ferroelectric orthorhombic hafnium oxide, nearest-neighbor Ta(Hf)–Al(Hf) pair, charge -1, spin 1/2, about C1 symmetry, nucleus: Hf with 7 O at 2.08 to 2.26 Å, 3.36 Å from the atom with the most spin | hybrid DFT (HSE06) (remark: hardly checked against measurements for such a metal; the electron may be partly the host's own; the isotropic part lacks core polarization) | isotropic hyperfine coupling constant of ¹⁷⁷Hf 14.0 MHz | dipolar ¹⁷⁷Hf hyperfine coupling constant T (A∥ = a_iso + 2T) -0.42 MHz
HZO in Pc, nearest-neighbor C(O)–Al(Hf) pair, polar orthorhombic phase, Hf and Zr in alternate (001) planes, charge 0, spin 1/2, on the O site with 2 Hf and 1 Zr at a mean 2.11 Å, about C1 symmetry, nucleus: Hf with 7 O at 2.09 to 2.28 Å, 3.11 Å from the atom with the most spin | DD-PBE0 on HSE06 geometries (remark: the isotropic part lacks core polarization) | isotropic hyperfine coupling constant of ¹⁷⁷Hf 23.6 MHz | dipolar ¹⁷⁷Hf hyperfine coupling constant T (A∥ = a_iso + 2T) 1.17 MHz